First-principles data

- CaMgSn$_2$O$_6$ in #31, with the lattice vectors of CaMgTi$_2$O$_6$: B1WC calculated VBM–CBM gap 4.71 eV
- Pd$_2$CuSn in #123: HSE06 elastic stiffness constant C$_{13}$ 130.6 GPa, elastic stiffness constant C$_{33}$ 195.2 GPa, elastic stiffness constant C$_{44}$ 62.20 GPa, ν$_H$ 0.351, longitudinal acoustic velocity (polycrystalline average) 4.476 km/s, transverse wave speed c$_T$ in a polycrystalline solid 2.147 km/s